Simulation summary

formula & case & method & remark & result \\
\hline
In in place of Si at the interface of WSi2(110) on Si(001) & 1.12×10¹⁴ per cm² & HSE06 & an idealized interface; the same calculation in r2SCAN failed its lab check & energy relative to the main interface site (in place of Si, in the interior of Si) 1.38 eV; energy relative to the main interface site (in place of Si, in the third atomic layer of Si) 0.72 eV; energy relative to the main interface site (in place of Si, in the first atomic layer of WSi2) 0.00 eV; energy relative to the main interface site (in place of Si, in the first atomic layer of Si) 0.11 eV; energy relative to the main interface site (in place of Si, in the interior of WSi2) 2.31 eV \\
Co3Pt on amorphous ZrO2 & - & r2SCAN with HSE06 band edges & a learned potential made the glass; doubtful & hole barrier 3.384 eV \\
cubic La$_{2}$O$_{3}$ (110) covered by tetragonal Si$_{3}$Ge (112) [diamond structure (110)] & - & r2SCAN+rVV10 with HSE06 band edges & - & valence offset (film less substrate) 3.14 eV; conduction offset (film less substrate) -0.94 eV \\
P63/mmc Pt2Si3(0001) on F-43m GaSb(110) & - & r2SCAN+rVV10 & this method failed a lab check: work of separation & work of separation 1.36 J/m² \\